{"compound": "amorphous Zn50In38Sn12 oxide", "method": "r2SCAN with HSE06's shift", "remark": "a learned potential made the glass", "refractive index at 633 nm": 2.119}
{"compound": "a-(ZnO)₀.₇₇₃(In₂O₃)₀.₂₂₇", "method": "r2SCAN with HSE06's shift", "remark": "a learned potential made the glass", "refractive index at 633 nm": 2.157}